Computed values

Formula  Symmetry  Case  Functional  Remark  Result
monoclinic HfO2  P21/c  N on O's site next to Sr on Hf's site, charge +2, at a 3-fold site of O, C1 symmetry, local vibrational mode: the 2nd highest of 2  HSE06 at r²SCAN's lattice  its lab check passed, but had no case like this  vibrational wavenumber in the harmonic approximation using a cell with 96 sites and a single k point 973 cm⁻¹
β-Si₃N₄  -  defect pair of Ti incorporated on the Si sublattice and the H interstitial (Ti_Si–Hᵢ), charge -2, Cs symmetry, local vibrational mode: the 2nd highest of 7  HSE06 at r²SCAN's lattice  -  vibrational wavenumber in the harmonic approximation using a cell with 84 sites and a single k point 1638 cm⁻¹
alpha-Al₂O₃  -  defect pair of Y incorporated on the Al sublattice and the H interstitial (Y_Al–Hᵢ), charge +1, C1 symmetry, local vibrational mode: the 2nd highest of 3, a bend or wag of H across its bond to O  PBEsol at r²SCAN's lattice  -  harmonic frequency 1242 cm⁻¹
otherwise H-covered Ge(001)-2×1, with its top layer of Si  -  band of the Si-Cl stretch of Cl bonded to Si (one mode per cell) at the reacting site before the step Cl* + H* → HCl(g) (with both atoms from the first of two neighbouring top atoms that aren't dimerised (SiH-Cl and SiH-H); each site atom also has an outer H), cell area 2.6 nm²  DFT-PBEsol  -  harmonic vibrational frequency 517 cm⁻¹
Si(100)-(2×1), with one H on each dimer atom  -  band of the umbrella of CH3 bonded to N (4 modes per cell) at the reacting site after the step Si-H* + HfCp(NMe2)3 → Si-Hf(C5H5)(NMe2)2* + HNMe2, 1.2 nm² cell  rev-vdW-DF2  the product may have lower forms  intensity-weighted average harmonic wavenumber 1393 cm⁻¹
hydroxylated MgO(111), with 13.1 bridging OH per nm²  -  band of the antisymmetric C-H stretch of CH3 bonded to Si (6 modes per cell) at the reacting site after the step O-H* + SiMe3(NMe2) → O-SiMe3* + HNMe2, cell area 0.9 nm²  DFT-PBEsol  such values missed their lab check in r2SCAN+rVV10; the product may have lower forms  intensity-weighted average harmonic wavenumber 3017 cm⁻¹
bare Mo(110)  -  band of the twist of NH2 bonded to two Mo (one mode per cell) at the reacting site after the step NH3 → NH2* + H* (NH3 dissociates at a bond to H), 1.1 nm² cell  DFT-PBEsol  such values missed their lab check in r2SCAN+rVV10; the product may have lower forms  harmonic vibrational frequency 632 cm⁻¹
gaseous S2Cl2⁺  -  doublet, cation of: disulfur dichloride  ωB97X-D3(BJ)  -  ω_1 (harmonic, 6 modes in ascending order) 72 cm⁻¹; ω_2 (harmonic, 6 modes in ascending order) 126 cm⁻¹; ω_3 (harmonic, 6 modes in ascending order) 230 cm⁻¹; ω_4 (harmonic, 6 modes in ascending order) 600 cm⁻¹; ω_5 (harmonic, 6 modes in ascending order) 601 cm⁻¹; ω_6 (harmonic, 6 modes in ascending order) 632 cm⁻¹